| formula | symmetry | system | theory | remark | result |
|---|---|---|---|---|---|
| monoclinic hafnium silicate | C2 | on the lattice of TiSiO4 | PBEsol+U | doubtful | harmonic mean of the directional hole effective masses 2.671 m₀ |
| CuAl3 | P4/mmm | - | LAK | - | volume per atom 14.8 Å3/atom |